Q: What does PBE+D3(BJ) give for a neutral Se monovacancy in ordered TiS₁.₅Se₀.₅ in No. 156 (24-atom supercell, referenced to the pure elements)?
A: The E_form is 1.22 eV.

Q: What does PBEsol give for InGaO₃ (0001) in No. 148 (4.7 Å thick layer)?
A: The valence band maximum below the vacuum level is 5.34 eV.